First-principles data

Crystal  Space group  Case  Theory  Remark  Result
Ga4 La3 Y1  #123  neutral La antisite on the Y site, 32-atom supercell, referenced to the pure elements  r²SCAN+SOC  doubtful: it includes the strain energy of another functional's geometry  defect formation energy 0.14 eV
Au3 Cr1  #139  -  PBEsol+DMFT  -  largest persistent d-electron local moment in the paramagnet 4.449 μ_B; maximum equal-time d-shell moment 4.517 μ_B
ordered TaW0.8Mo0.2(110) surface  #123  9.1 Å thick  DFT-HSE06  doubtful: it includes the strain energy of another functional's geometry  surface energy γ 3.14 J/m²
Al12 Rh1 Ru1  #38  -  DFT-HSE06  -  density of states N(E) averaged over approximately E_F ± 0.4 eV 0.253 states/eV per atom
F5 K1 N2 O2 S1  #11  -  HSE06+D3(BJ)  -  calculated largest eigenvalue gap in the neighborhood of the Fermi level 5.650 eV; calculated highest occupied to lowest unoccupied eigenvalue gap 5.650 eV
Au1 Co1 Sn6(11-20) surface  #148  12.6 Å thick  HSEsol  doubtful: it includes the strain energy of another functional's geometry  surface energy γ 0.78 J/m²
Ir2 Mn1 Mo1  #123  neutral Mo antisite on the Mn site, supercell of 32 atoms  r²SCAN-L  doubtful  density of states N(E) averaged over approximately E_F ± 0.4 eV 0.663 states/eV per atom; spin polarization near E_F -7.30 %; M_tot per cell 9.159 μ_B; maximum atom-resolved spin moment 2.190 μ_B
Ca2 Pt3 Zn1  #166  neutral missing Ca atom, 24-atom supercell, referenced to the pure elements  optB88-vdW  doubtful: it includes the strain energy of another functional's geometry  defect formation energy 2.19 eV
Mg5 Pt2(001) surface  #15  7.5 Å thick  DFT-HSE06  -  calculated E_gap 0.00 eV
Al1 Mo1 Nb1 Ti1  #99  -  DFT-HSE06  -  density of states N(E) averaged over approximately E_F ± 0.2 eV 0.323 states/eV per atom; Fermi velocity averaged over the Fermi surface 3.312 10⁵ m/s
CaYRhGa  Amm2  (010) surface, 6.0 Å film  PET-OMAD-S (machine-learned potential)  -  surface energy γ 0.95 J/m²
Bi1 S12 Sb7  #6  -  HSE06+D3  -  density 4.867 g/cm3; average nearest-neighbor distance 2.504 Å; lattice constant a 11.17 Å; unit-cell edge length b 3.835 Å; lattice parameter c 11.52 Å; angle between the a and c axes of the conventional cell 90.36 °
ScSnO2  R-3m  -  DFT-HSE06  -  calculated E_gap 0.00 eV
Ag2 Al2 S1 Te3  #5  Br incorporated on the S sublattice, 1 out of 4  DFT-PBEsol  -  substitution energy 1.60 eV
Al1 Au4 Y5(101) surface  #123  13.9 Å thick  r²SCAN+SOC  -  work function 3.57 eV
Pt1 Y3 Zn2  #164  neutral interstitial H atom, supercell of 36 atoms  r²SCAN+SOC  -  density of states N(E) averaged over approximately E_F ± 0.4 eV 0.531 states/eV per atom